Cd4SSeTe2 (P3m1), -1% uniaxial strain along [0001] / HSE06 / calculated Eg: 0.8 eV
ordered Cd0.5Zn0.5Bi2 (F222) / PET-OMat-S (machine-learned potential) / enthalpy of formation: 0.1 eV per atom
Ga3AlO6 (Cm), +1% uniaxial strain along [010] / PBEsol / longest Ga bond length in the first coordination shell: 2.080 angstrom / mean ε_trans: -0.251 %
chromium platinum oxide Cr7PtO12 (R-3) / PBE+U / calculated Eg sampled on the k-grid (possibly larger than the full-zone gap, set to 0 when less than 0.1 eV): 0.00 eV